First-principles data

Crystal & Space group & Case & Theory & Result \\
\hline
CuMg$_{2}$AlSe$_{4}$ & I-42m, #121 & neutral Se vacancy defect, Se-rich regime & r2SCAN & E$_{form}$ 3.9 eV \\
Sc$_{4}$N$_{3}$ & R-3m, #166 & - & r2SCAN & magnetic moment per atom 0.0 μB per atom \\